Simulation summary

formula & system & method & remark & result \\
\hline
added P atom in a-Ni$_{60}$Nb$_{40}$ & atom relaxed after insertion at the largest voids, unweighted mean over sites & r2SCAN & a learned potential made the glass & electrons lost by P at its resting site (Bader analysis) -0.96 e; Bader volume of P at its equilibrium site 14.1 Å³; magnetic moment of P at its equilibrium site 0 μB; separation of the phosphorus atom from its closest neighbor in the relaxed state 2.14 Å \\
3C-GaP & Li$_\text{Ga}$ center, charge state -2 & r2SCAN & - & average net Bader charge of 4 phosphorus atoms at a distance of 2.3 Å from the defect centre -0.89 e; average net Bader charge of 11 gallium atoms at a distance of 3.8 Å from the defect centre 0.79 e \\